DFT results

monoclinic Li3Ce2MnS6 (C2/m) by r²SCAN => nearest neighbours (Li–S) 2.63 Å, nearest neighbours (Mn–S) 2.65 Å, nearest neighbours (Ce–S) 2.76 Å